CN on Co/Si-terminated CoSi(100) was studied in rev-vdW-DF2, where its nearest surface Co distance from adsorbate C equals 1.79 Å, its nearest surface Si distance from adsorbate C equals 2.11 Å, its nearest surface Si distance from adsorbate N equals 1.95 Å and its r(C–N) within the adsorbate equals 1.22 Å. Within r2SCAN+rVV10, the enol tautomer of acetylacetone adsorbed on bare Co(0001) (molecular adsorption, coverage 1.19 nm⁻²) is found to have a minimum C-Co distance between adsorbate C and surface Co of 1.97 Å, a minimum O-Co distance between adsorbate O and surface Co of 2.06 Å, a largest Δd(C-O) on adsorption of 0.106 Å, a maximum change in C–C bond length upon adsorption of 0.090 Å and a largest Δd(O-H) on adsorption of -0.065 Å. Within rev-vdW-DF2, CH3CH(CH3)NCHCHNC(CH3)CH3 on Al/Co-terminated CoAl(110) is found to have a nearest surface Co distance from adsorbate C of 1.99 Å, a nearest surface Co distance from adsorbate N of 2.02 Å, a nearest surface Al distance from adsorbate N of 1.99 Å, a longest C–C bond in the adsorbed species of 1.53 Å and a longest C-N bond length in the adsorbate of 1.49 Å. adsorbed CH3CHCH2 on Si-terminated CoSi2(111) was studied in rev-vdW-DF2, where its nearest surface Co distance from adsorbate C equals 2.10 Å, its nearest surface Si distance from adsorbate C equals 2.12 Å, its longest C-H bond length in the adsorbate equals 1.11 Å and its longest C–C bond in the adsorbed species equals 1.52 Å.